Simulation summary

H-terminated Si(111) (one H per surface Si atom), reaction Si-H* + MgCp2 → Si-Mg(C5H5)* + CpH (ligand exchange on a hydrogen-ended surface), 1.15 nm² cell by r²SCAN+rVV10 (remark: its k-points omit Γ, so the gap may be too wide) -> post-reaction slab LUMO (vs. vacuum, any volatile product removed) -3.30 eV